DFT results

[DFT-PBEsol] rocksalt CaSe, uniaxial strain ε = +3% along [001]: ρ_calc = 3.841 g/cm³, average nearest-neighbor distance ⟨d_NN⟩ = 2.920 angstrom, shortest center-to-vertex distance in the Se coordination polyhedron = 2.920 angstrom, distance from Se to its farthest first-shell neighbor = 3.019 angstrom, average transverse strain = -0.395 %; vs observed: unstrained CaSe (cubic, Fm-3m): density = 3.8 g/cm³ (298 K)